DFT results

Mg2Cr8Pd9Pt4Cu (P4/mmm, tetragonal)
functional: r2SCANh
site magnetic moment (max.): 3.48 Bohr magnetons
saturation magnetisation μ_0M_s: 0.00 T
energy of the lowest non-ferromagnetic order relative to the ferromagnetic state: -313 meV per magnetic atom

scandium molybdenum oxide ScMoO4 (Pbcn, orthorhombic)
functional: r2SCAN+U
site magnetic moment (max.): 0.55 Bohr magnetons
saturation magnetisation μ_0M_s: 0.00 T
energy of the lowest non-ferromagnetic order relative to the ferromagnetic state: -1 meV per magnetic atom

CrV2Te3 (P6322)
functional: r2SCAN+rVV10
remark: the magnetic order is undecided
site magnetic moment (max.): 3.71 Bohr magnetons
saturation magnetisation μ_0M_s: 0.09 T
magnitude of the spin polarization at the Fermi level: 100 %
energy of the lowest non-ferromagnetic order relative to the ferromagnetic state: -66 meV per magnetic atom

C15 TaCo2
functional: r2SCAN
site magnetic moment (max.): 1.52 Bohr magnetons
saturation magnetisation μ_0M_s: 0.95 T
magnitude of the spin polarization at the Fermi level: 28 %
energy of the lowest non-ferromagnetic order relative to the ferromagnetic state: 35.1 meV per magnetic atom

MnSb2SiO6 (P-1, triclinic)
functional: r2SCAN+U
site magnetic moment (max.): 4.08 Bohr magnetons
saturation magnetisation μ_0M_s: 0.00 T
energy of the lowest non-ferromagnetic order relative to the ferromagnetic state: -49 meV per magnetic atom

scandium carbide Sc2C (R-3m, rhombohedral)
functional: r2SCAN
remark: the magnetic order is undecided
site magnetic moment (max.): 0.02 Bohr magnetons
saturation magnetisation μ_0M_s: 0.04 T
magnitude of the spin polarization at the Fermi level: 37 %

calcium manganese beryllium phosphide Ca8Mn15BeP16 (P3m1, trigonal)
functional: r2SCAN
site magnetic moment (max.): 3.91 Bohr magnetons
saturation magnetisation μ_0M_s: 0.00 T
energy of the lowest non-ferromagnetic order relative to the ferromagnetic state: -400.2 meV per magnetic atom

GdGeBO5 (P21/c, monoclinic)
functional: r2SCAN
remark: the magnetic order is undecided
site magnetic moment (max.): 6.87 Bohr magnetons
saturation magnetisation μ_0M_s: 0.00 T
energy of the lowest non-ferromagnetic order relative to the ferromagnetic state: 0.0 meV per magnetic atom

cobalt germanide Co5Ge (P4/mmm, tetragonal)
functional: r2SCAN
site magnetic moment (max.): 2.00 Bohr magnetons
saturation magnetisation μ_0M_s: 1.46 T
magnitude of the spin polarization at the Fermi level: 48 %
energy of the lowest non-ferromagnetic order relative to the ferromagnetic state: 20 meV per magnetic atom

iron cobalt arsenide FeCoAs (F-43m, cubic)
functional: r2SCAN
site magnetic moment (max.): 3.05 Bohr magnetons
saturation magnetisation μ_0M_s: 1.13 T
magnitude of the spin polarization at the Fermi level: 100 %
energy of the lowest non-ferromagnetic order relative to the ferromagnetic state: 125 meV per magnetic atom

GeTa10Mo6Se31 (R3m, rhombohedral)
functional: r2SCAN+rVV10
remark: the magnetic order is undecided
site magnetic moment (max.): 0.32 Bohr magnetons
saturation magnetisation μ_0M_s: 0.00 T
magnitude of the spin polarization at the Fermi level: 4 %
energy of the lowest non-ferromagnetic order relative to the ferromagnetic state: -3 meV per magnetic atom

MoSn16Ge8Si7 (P-4)
functional: r2SCAN
site magnetic moment (max.): 1.77 Bohr magnetons
saturation magnetisation μ_0M_s: 0.00 T
energy of the lowest non-ferromagnetic order relative to the ferromagnetic state: -19 meV per magnetic atom

CaFe15ScGe7O32 (P1, triclinic)
functional: r2SCAN+U
remark: the magnetic order is undecided
site magnetic moment (max.): 3.88 Bohr magnetons
saturation magnetisation μ_0M_s: 0.06 T
energy of the lowest non-ferromagnetic order relative to the ferromagnetic state: -10.4 meV per magnetic atom

intermetallic Ba4MnCu4Al (P21/m, monoclinic)
functional: r2SCAN+rVV10
site magnetic moment (max.): 3.91 Bohr magnetons
saturation magnetisation μ_0M_s: 0.00 T
magnitude of the spin polarization at the Fermi level: 0.00 %
energy of the lowest non-ferromagnetic order relative to the ferromagnetic state: -48 meV per magnetic atom

thallium rhodium ruthenium oxide Tl4RhRu3O14 (Pmma, orthorhombic)
functional: r2SCAN
remark: the magnetic order is undecided
site magnetic moment (max.): 1.22 Bohr magnetons
saturation magnetisation μ_0M_s: 0.00 T
magnitude of the spin polarization at the Fermi level: 0.00 %
energy of the lowest non-ferromagnetic order relative to the ferromagnetic state: -11 meV per magnetic atom

copper technetium oxide CuTcO4 (P21/c, monoclinic)
functional: r2SCAN
site magnetic moment (max.): 0.49 Bohr magnetons
saturation magnetisation μ_0M_s: 0.00 T